{"formula": "ThRh2Ge2", "sg": "I4/mmm", "xc": "r2SCAN", "V/N [A^3/atom]": 18.1}
{"formula": "monoclinic CrFeY2O6", "sg": "P21/c", "xc": "HSE06", "calculated E_g (direct) [eV]": 3.08, "calculated fundamental gap including spin–orbit effects [eV]": 3.05}
{"formula": "cubic AlZr3C", "sg": "Pm-3m", "xc": "r²SCAN+rVV10", "crystallographic density D_x [g/cm³]": 5.66, "crystal binding energy relative to isolated atoms [eV/atom]": 6.49, "density of states at the Fermi level [per eV per atom]": 0.404}
{"formula": "hexagonal barium gallate(0001) surface", "sg": "P6322", "xc": "r²SCAN+rVV10", "remark": "from the mean of two faces 1.1 eV apart; about 0.3 eV more on a face of like energy; the crystal distorts in a learned potential", "electron affinity E_ea calculated with a semilocal XC functional [eV]": 2.53, "semilocal ionisation potential IP = E_vac − E_V [eV]": 6.15}
{"formula": "cubic Ga8SbAs7", "sg": "F-43m", "xc": "r²SCAN+rVV10", "shear modulus G [GPa]": 45, "elastic modulus (E) [GPa]": 112}
{"formula": "tetragonal Sc4AsSe3", "sg": "I4/mmm", "xc": "r2SCAN", "shear modulus G [GPa]": 52, "elastic modulus (E) [GPa]": 130}
{"formula": "tetragonal GaSr2O4(211) surface", "sg": "I4/mmm", "xc": "r2SCAN", "γ_surf [J/m²]": 0.62}
{"formula": "hexagonal Fe3Ta2Ge", "sg": "P63/mmc", "case": "double counting: fixed, kelvin: 600", "xc": "r²SCAN+DMFT at 600 K with a fixed double counting", "smaller of the magnetic-ion shares of the valence and conduction band edge states in DMFT, taken as 0 when no gap exists or a wide band sets it [%]": 0.00}
{"formula": "hexagonal PtCo7(0001) surface", "sg": "P-6m2", "xc": "r2SCAN", "ΔE_ads of undissociated N2 at the r²SCAN level [eV]": -0.49}
{"formula": "Cu3AsSe3S", "sg": "Cm", "case": "(22-3) surface", "xc": "r2SCAN", "γ_surf [J/m²]": 0.30}
{"formula": "Cr2TeO6", "sg": "P42/mnm", "case": "(110) surface", "xc": "r2SCAN", "ionization potential [eV]": 6.65}
{"formula": "monoclinic bismuth diselenide", "sg": "C2/m", "xc": "optB86b-vdW", "energy barrier for interlayer sliding [meV/Å^2]": 3.51}
{"formula": "triclinic ReAs4", "sg": "P-1", "xc": "HSE06", "calculated VBM–CBM gap [eV]": 0.34}
{"formula": "cubic ZnMg3Te4", "sg": "P-43m", "xc": "HSEsol", "V/N [A^3/atom]": 31.8}
{"formula": "tetragonal PdZr2(211) surface", "sg": "I4/mcm", "xc": "r²SCAN+rVV10", "vacuum work function [eV]": 4.04}
{"formula": "monoclinic In5As3S3", "sg": "Cm", "xc": "HSE06", "calculated E_g (direct) [eV]": 1.44, "calculated fundamental gap including spin–orbit effects [eV]": 1.39}
{"formula": "orthorhombic HfCuKS3(001) surface", "sg": "Cmcm", "xc": "r2SCAN", "γ_surf [J/m²]": 0.53}
{"formula": "trigonal CdRh3Hf2(0001) surface", "sg": "P-3m1", "case": "slab: large", "xc": "r2SCAN", "r²SCAN adsorption energy of H2O [eV]": -0.73, "r²SCAN adsorption energy of NH3 [eV]": -0.98, "H2O adsorption energy minus NH3 adsorption energy with the r2SCAN meta-GGA functional [eV]": 0.246}
{"formula": "rhombohedral GeMoO2", "sg": "R-3m", "xc": "r²SCAN+rVV10", "bulk modulus B [GPa]": 157}
{"formula": "trigonal Hf6C2N3", "sg": "P-31m", "xc": "PBEsol", "V/N [A^3/atom]": 12.7}
{"formula": "monoclinic Rb2Te5", "sg": "C2/m", "xc": "HSE06", "calculated E_g (direct) [eV]": 1.09, "calculated fundamental gap including spin–orbit effects [eV]": 0.75}
{"formula": "orthorhombic Sc2MnO4", "sg": "Imma", "case": "neutral vacancy on the scandium sublattice (V_Sc)", "xc": "r2SCAN", "vacancy-induced Δμ_tot [μB]": 1}
{"formula": "orthorhombic Cu2SiTeS2", "sg": "Cmc21", "xc": "the study of doping limits (r²SCAN, against HSE06's band edges)", "n-type doping limit below the conduction band minimum [eV]": 0.76, "p-type doping limit relative to the valence band maximum [eV]": -0.54, "min(n-type doping limit below CBM, p-type doping limit above VBM) [eV]": -0.54}
{"formula": "CaRhGe3", "sg": "I4mm", "xc": "r2SCAN", "crystallographic density D_x [g/cm³]": 6.21, "E_compound − E_competing phases [meV per atom]": 37, "crystal binding energy relative to isolated atoms [eV/atom]": 4.40, "density of states at the Fermi level [per eV per atom]": 0.33}